{"compound": "cubic Cs2LiAmI6", "space_group": "Fm-3m, no. 225", "method": "HSE06", "calculated min. direct gap [eV]": 1.64}